First-principles data

The recoil ejection of ZnF from the surface of wz-ZnO(10-10) surface, modified from bare by replacing O with 2 F (6.0 nm⁻²) (ZnF (bridging ligands included) kicked normal to and out of the surface, 1 Zn-O, 2 Zn-F and 1 F-Zn bonds to the surface, Zn lying 0.75 Å below the top atom, 1.34 nm² lateral cell, 0 K) was studied in DFT (r2SCAN) (remark: on a coarse k-mesh that may miss the band edges), where its calculated band gap of the slab (before the kick) equals 1.32 eV.